Calculated properties

[r2SCAN+rVV10] pristine anatase TiO₂(101), N atom (in C4H12HfN2; bonded to 2 C and Hf, and to Ti of the surface) of the adsorbed product of the step Hf(NMe2)3* → Hf(NMe2)2* + NMe2* (earlier: Hf(NMe2)4 dissociates at its bond to NMe2), surface coverage 0.86 nm⁻² (remark: the product may have lower forms): N-C bond length (min) = 1.46 angstrom, largest bonded N–C distance = 1.47 angstrom, bonded N–Hf distance = 2.24 angstrom, N–Ti(surf) bond length = 2.18 angstrom, perpendicular height above the outermost heavy atom of the adsorbate-free substrate = 1.4 angstrom